Formula & Space group & Case & Functional & Result \\
\hline
marcasite-type FeSe2 & Pnnm & -1.2% uniaxial strain along [010] & PET-OMat-S (machine-learned potential) & elastic strain energy 2.044 meV atom⁻¹; applied uniaxial stress (σ > 0 for tension) -3.341 GPa \\
Nb$_{4}$CN$_{3}$ & #25 & external pressure of 12 GPa & PET-OMat-S (machine-learned potential) & atomic volume 10.9 Å³/atom \\
Al$_{2}$CuPt & #99 & - & DFT (r2SCAN) & heat of formation -0.39 eV/atom \\
Mg3Zn2O5 & I4/mmm & - & DFT (r2SCAN) & electron band mass 0.30 m0 \\